{"compound": "Pd3PtAg2", "space_group": "P21/m", "method": "r²SCAN", "DOS at the Fermi level (SOC included) [per eV per atom]": 0.94}
{"compound": "NiPt3", "space_group": "P4/mmm", "method": "r²SCAN", "DOS at the Fermi level (SOC included) [per eV per atom]": 0.79, "cohesive energy with SOC [eV per atom]": 5.09}
{"compound": "SrCa6Sn3N2", "space_group": "Cmmm", "method": "r²SCAN", "DOS at the Fermi level (SOC included) [per eV per atom]": 0.13}
{"compound": "CaNi4SbP2", "space_group": "P4/mmm", "method": "r²SCAN", "DOS at the Fermi level (SOC included) [per eV per atom]": 0.65}
{"compound": "Y3AuC", "space_group": "Pnma", "method": "r²SCAN", "DOS at the Fermi level (SOC included) [per eV per atom]": 0.78}
{"compound": "LiCeSn2", "space_group": "Cmcm", "method": "r²SCAN", "DOS at the Fermi level (SOC included) [per eV per atom]": 0.39}
{"compound": "La2Ni3Sn5", "space_group": "Ibam", "method": "r²SCAN", "DOS at the Fermi level (SOC included) [per eV per atom]": 0.35}
{"compound": "Cs2TlMnBr6", "space_group": "Fm-3m", "method": "r2SCAN+U+rVV10", "DOS at the Fermi level (SOC included) [per eV per atom]": 0.16}
{"compound": "Cs3Np3SnS8", "space_group": "R-3m", "method": "r2SCAN+rVV10", "DOS at the Fermi level (SOC included) [per eV per atom]": 0.41}
{"compound": "U2Co2Sn", "space_group": "P4/mbm", "method": "r²SCAN", "DOS at the Fermi level (SOC included) [per eV per atom]": 1.14}
{"compound": "W3Mo", "space_group": "I4/mmm", "method": "r²SCAN", "DOS at the Fermi level (SOC included) [per eV per atom]": 0.38}
{"compound": "TaMo7", "space_group": "Pmmm", "method": "r²SCAN", "DOS at the Fermi level (SOC included) [per eV per atom]": 0.48}
{"compound": "Mg2UNb3N6", "space_group": "C2/m", "method": "r²SCAN", "DOS at the Fermi level (SOC included) [per eV per atom]": 0.10}
{"compound": "Mg2RhHg2", "space_group": "I4/mmm", "method": "r²SCAN", "DOS at the Fermi level (SOC included) [per eV per atom]": 0.34}
{"compound": "Mg2Pt5Sn", "space_group": "Pbam", "method": "r²SCAN", "DOS at the Fermi level (SOC included) [per eV per atom]": 0.14}
{"compound": "PtAsTe4", "space_group": "C2/m", "method": "r2SCAN+rVV10", "DOS at the Fermi level (SOC included) [per eV per atom]": 0.39}